Simulation summary

Formula & Symmetry & Theory & Density [g/cm³] & Energy above competing phases [meV/atom] & Cohesive energy [eV/atom] \\
\hline
Al3Be2Li3Mg2S10 & P21, monoclinic & r2SCAN meta-GGA & 2.12 & 27 & 4.24 \\